First-principles data

## Al(acac)(CH3)2 → Al(CH3)2 + acac, all adsorbed on Mo(111), acac: acetylacetonate
r2SCAN+rVV10//rev-vdW-DF2 results
remark: this method puts whole depositions too far uphill
reaction energy (each species adsorbed separately): -0.07 eV

## reaction Cu(hfac)(vtms)* + O* → Cu(vtms)* + CF3C(O)2CHC(CF3)O* on Cu(111), hfac: hexafluoroacetylacetonate, vtms: vinyltrimethylsilane, SiC5H12
r2SCAN+rVV10//rev-vdW-DF2 results
remark: this method puts whole depositions too far uphill
reaction energy (each species adsorbed separately): -0.03 eV

## Hf2Si2O5N2 glass, reaction Hf-O + NH3 → Hf-NH2 + H-O of one molecule with one Hf-O bond, for one typical 2.03 Å bond joining the target Hf (neighbors: 5 O, 1 N) to the leaving O (neighbors: 1 Si, 2 Hf, angles to this bond 84° and 131°)
r2SCAN+rVV10 results
remark: this method missed its lab check on reaction energies; a learned potential made the glass; other bonds change too; the search is unsure in glasses with a metal; the attacked bond doesn't fully break
reaction energy (from the free gas and the empty glass, negative if favourable): 1.33 eV

## (NH2 + H)/GaN(10-10) at a coverage of one NH2 on each surface Ga and one H on each surface N, reaction N-H* + WF6 → N-WF5* + HF (first ligand exchange), 0.99 nm² supercell
rev-vdW-DF2//r2SCAN+rVV10 results
remark: not checked against measurements; other bonds change too
reaction energy (from the separated reactants to the separated products): -0.97 eV
reaction energy (from the separated reactants to the adsorbed products, before desorption): -1.47 eV
desorption energy of the gaseous product: 0.50 eV

## otherwise clean Ge(111)-2x2 adatom structure, reaction Cl* + H* → HCl(g) (recombinative desorption) at an adatom and the nearest rest atom (Ge-Cl and Sn-H), 1.66 nm² surface cell
rev-vdW-DF2//r2SCAN+rVV10 results
remark: not checked against measurements
reaction energy (to the separated products): 0.73 eV
reaction energy (to the adsorbed products, before desorption): 0.53 eV
desorption energy of the gaseous product: 0.20 eV

## CH2OH* → CHOH* + H* on the Si/Ti-terminated C54-TiSi2(131) surface (lattice parameters a < b < c)
optB88-vdW//rev-vdW-DF2 results
remark: not checked against measurements
reaction energy (each species adsorbed separately): 0.31 eV

## surface reaction SiF* + H* → HF* + Si* on the Ir(100) surface
RPBE//rev-vdW-DF2 results
remark: not checked against measurements
reaction energy (each species adsorbed separately): 2.02 eV

## clean Ge(001)-(2×1) apart from the reaction site, reaction B(C2H5)2* → BC2H5* + H* + C2H4(g) (β-hydride elimination; the group's β H atom goes to a surface Ge atom that is three or more bonds from its site) at the two atoms of one dimer (Ge-B(C2H5)2 and Ge-H), 2.56 nm² surface cell
rev-vdW-DF2//r2SCAN+rVV10 results
remark: not checked against measurements
reaction energy (to the separated products): 2.30 eV

## reaction Zr(CH3NCH2)(N(CH3)2)2(Cp)* → Zr(N(CH3)2)2(Cp)* + CH3NCH2* on Al-terminated D023-ZrAl3(110)
RPBE//rev-vdW-DF2 results
remark: this method puts whole depositions too far uphill
reaction energy (each species adsorbed separately): -0.54 eV

## CHCHCHCHCCHCH* → CHCHCCHCCHCH* + H* on Al/Cu-terminated η2-CuAl(001) (axes b < c < a)
rev-vdW-DF2 results
remark: not checked against measurements
reaction energy (each species adsorbed separately): -0.01 eV

## loss of one H atom from adsorbed CH3CH2CHCH2 to the Rh(100) surface, leaving CH3CHCHCH2* and H*
optB88-vdW//rev-vdW-DF2 results
remark: not checked against measurements
reaction energy (each species adsorbed separately): -0.45 eV

## loss of one H atom from adsorbed AlH2(CH2CHCH2) to the surface, forming AlH(CH2CHCH2)* and H*, on Al-terminated NiAl(100)
rev-vdW-DF2 results
remark: this method puts whole depositions too far uphill
reaction energy (each species adsorbed separately): -0.05 eV

## the reaction SiH2I2* → SiHI2* + H* on Si-terminated tetragonal WSi2(112) precovered with 5.6 I per nm², 1.24 nm² cell
r2SCAN+rVV10//rev-vdW-DF2 results
remark: not checked against measurements; the surface itself rearranges; the layer rearranges into a higher form than its reference, and a lower one may exist; the layer has a lower arrangement that the search missed; may include a further rebuilding of the surface
reaction energy (each species adsorbed separately): 0.21 eV

## Cl-terminated Si(100)-(2×1), one Cl per dimer atom, etch step (*Si)SiCl3 + Br(g) → *Si• + SiBrCl3(g) (Br• breaking the last Si-Si back bond; once the site has reacted with 2 Cl2), 1.18 nm² surface cell
r2SCAN+rVV10 results
remark: not checked against measurements; includes the strain of a crowded layer; its electronic state is in doubt; without the halogen atom's spin-orbit coupling
reaction energy (from the separated reactants to the adsorbed products, before desorption): -4.18 eV

## decomposition of adsorbed HCO to adsorbed CO and adsorbed H on silicon-terminated HfSi(210) (indexed with b < c < a)
r2SCAN+rVV10//rev-vdW-DF2 results
remark: not checked against measurements
reaction energy (each species adsorbed separately): 0.24 eV

## Ni(CH3CH(CH3)NCHCHNC(CH3)CH3)* → Ni* + CH3CH(CH3)NCHCHNC(CH3)CH3* on the Al-terminated Ni2Al3(10-11) surface
r2SCAN+rVV10//rev-vdW-DF2 results
remark: this method puts whole depositions too far uphill
reaction energy (each species adsorbed separately): -0.21 eV

## the reaction Sc(acac)3* + H* → Sc(acac)2* + Hacac* on Sc/Si-terminated ScSi(010) (axes c < a < b), Hacac: acetylacetone (enol), acac: acetylacetonate
r2SCAN+rVV10//rev-vdW-DF2 results
remark: this method puts whole depositions too far uphill
reaction energy (each species adsorbed separately): -0.08 eV

## surface reaction SiCH3* + H* → CH4* + Si* on the Pt(111) surface
RPBE//rev-vdW-DF2 results
remark: not checked against measurements
reaction energy (each species adsorbed separately): 0.70 eV

## reaction Mo(PF3)4* → Mo(PF3)3* + PF3* on Mo/Si-terminated tetragonal MoSi2(110)
RPBE//rev-vdW-DF2 results
remark: this method puts whole depositions too far uphill; a ligand is bound by another atom than usual
reaction energy (each species adsorbed separately): -1.37 eV

## NH3* + Br* → NH2* + HBr* step on the (110) surface of W
RPBE//rev-vdW-DF2 results
remark: not checked against measurements
reaction energy (each species adsorbed separately): 1.62 eV

## surface reaction CH3CH2CH2CH3_ads → CH3CH2CH2CH2_ads + H_ads on CoSi2(110), Co/Si termination
RPBE//rev-vdW-DF2 results
remark: not checked against measurements
reaction energy (each species adsorbed separately): 0.32 eV

## LiF(100), ligand transfer F* + SiHCl(CH3)2 → H* + SiFCl(CH3)2, which hands H to a top Li atom (originally bonded to 5 F), 1.18 nm² cell
RPBE//r2SCAN+rVV10 results
remark: not checked against measurements; a surface atom is also pulled from its site
reaction energy (from the separated reactants to the adsorbed products, before desorption): 2.79 eV

## surface reaction CH3CH(CH3)CH(CH3)CH3_ads → CH3CH(CH3)C(CH3)CH3_ads + H_ads on RuAl(110), Al/Ru termination
rev-vdW-DF2 results
remark: not checked against measurements
reaction energy (each species adsorbed separately): 0.24 eV

## InN (11-20) surface, otherwise clean, reaction CH3* + H* → CH4(g) (recombinative desorption) at two bonded surface atoms (In-CH3 and N-H), 1.40 nm² surface cell
ωB97M-V//r2SCAN+rVV10 results
remark: not checked against measurements; the surface rearranged as it relaxed
reaction energy (to the separated products): 1.20 eV
reaction energy (to the adsorbed products, before desorption): 0.88 eV
desorption energy of the gaseous product: 0.32 eV

## Hf(NH)Br4*-to-Hf(HBr)NBr3* step over the Hf/N-terminated HfN(100) facet
optB88-vdW//rev-vdW-DF2 results
remark: this method puts whole depositions too far uphill
reaction energy (each species adsorbed separately): 2.26 eV

## elementary step NiCl2(ads) → NiCl(ads) + Cl(ads) on N(CH3)2-precovered (3.8 nm⁻²) δ-Ni2Si(100) with Ni termination, indexed in the b < a < c setting, surface cell area 1.05 nm²
RPBE//rev-vdW-DF2 results
remark: this method puts whole depositions too far uphill; the surface itself rearranges; the layer rearranges into a higher form than its reference, and a lower one may exist
reaction energy (each species adsorbed separately): -0.62 eV

## elementary step cyclo[CH(SiI3)CHCHCHCH]* → cyclo[CH(SiI2)CHCHCHCH]* + I* on NiSi(010) with mixed Ni/Si termination (lattice setting b < a < c)
optB88-vdW//rev-vdW-DF2 results
remark: not checked against measurements; a bond is so stretched that an adsorbate may be little more than its pieces
reaction energy (each species adsorbed separately): -1.48 eV

## amorphous SiO2 (OH/Si = 1/6, modeled as Si36O75H6), reaction Si-OH + H2S → Si-SH + H2O of one molecule with one Si-OH bond, at a representative 1.61 Å Si–O bond, with the attacked Si coordinated by 4 O, and the leaving O by 1 H and 1 Si at 117° to that bond
rev-vdW-DF2 on r2SCAN+rVV10 geometries results
remark: the same calculation in r2SCAN+rVV10 missed its lab check on reaction energies; the glass is a bond-switching model
reaction energy (from the free gas and the empty glass, with the by-product removed to the gas, negative if favourable): 0.53 eV

## InSb (110) surface, otherwise clean, reaction Cl* + H* → HCl(g) (recombinative desorption) at two top atoms that face each other across a trough (In-Cl and Sb-H), 1.80 nm² surface cell
rev-vdW-DF2//r2SCAN+rVV10 results
remark: not checked against measurements
reaction energy (to the separated products): 0.68 eV
reaction energy (to the adsorbed products, before desorption): 0.28 eV
desorption energy of the gaseous product: 0.40 eV

## the reaction Me-amd* → CH3CNCH3* + CH3N* on Al/Cu-terminated θ-CuAl2(101), Me-amd: N,N'-dimethylacetamidinate
r2SCAN+rVV10//rev-vdW-DF2 results
remark: not checked against measurements
reaction energy (each species adsorbed separately): -0.19 eV

## hydroxylated rutile SnO2(110), with 4.7 terminal OH and 4.7 bridging OH per nm², reaction O-InCl2* + H2O → O-InCl(OH)* + HCl (co-reactant's ligand exchange; following O-H* + InCl3 → O-InCl2* + HCl; the grafted In is bonded to one O and one OH of the surface), 1.29 nm² cell
r2SCAN+rVV10 results
remark: not checked against measurements; other bonds change too; sensitive to the slab's thickness
reaction energy (from the separated reactants to the separated products): 0.58 eV
desorption energy of the gaseous product: 0.45 eV

## Al2SiO5 glass, reaction Al-O + H2 → Al-H + H-O of one molecule with one Al-O bond, minimum over the sampled bonds of this type
r2SCAN+rVV10 results
remark: this method missed its lab check on reaction energies; a learned potential made the glass; the search is unsure in glasses with a metal; the attacked bond doesn't fully break
reaction energy (from the free gas and the empty glass, negative if favourable): 0.26 eV